Computed values

With r²SCAN, we obtain for F on O's site in amorphous InGaZnO4 of low density (5.24 g/cm³) (at an O site originally bonded to Ga at 1.82 Å, Ga at 1.89 Å, Zn at 2.03 Å) (remark: a learned potential made the glass; not checked against measurements; one site in one model) a reaction energy of filling the O vacancy (negative if favourable) (from ½F2, charge 0 when empty and +1 when filled, Fermi level at the conduction band minimum) of -4.75 eV and a reaction energy of filling the O vacancy (negative if favourable) (from ½F2, charge +2 when empty and +1 when filled, Fermi level at the conduction band minimum) of -4.16 eV.